DFT results

We ran HSE06 hybrid DFT on Mg2CdO3 (space group Cmc21) and found that its net magnetic moment is 0.00 μB per atom. We ran r2SCAN+rVV10 on CuMnInSe₃ (space group Cm) and found that its net magnetic moment is 0.00 μB per atom. We ran r2SCAN+U on BaHo₂NiO₅ (space group Immm) (remark: 4f moments left out) and found that its net magnetic moment is 0.00 μB per atom. We ran r2SCAN+D4 on Hg3Cl2 (space group Fdd2) and found that its net magnetic moment is 0.00 μB per atom.